Calculated properties

With r2SCAN+rVV10, we obtain for a (110)-oriented CoMgAs surface (space group Pnma) (6.7 Å film) (remark: doubtful) a work function φ of 4.05 eV.

With DFT (PBEsol), we obtain for a neutral Br vacancy (site 1 of 2) in Cs2IrClBr5 (space group I4mm) (36-atom cell) a density of states within about 0.4 eV of the Fermi energy of 0.699 states/eV per atom, a spin polarization P close to the Fermi level of -21.17 %, a total spin magnetic moment of the cell of 2.85 μB and a largest atomic spin magnetic moment of 0.437 μB.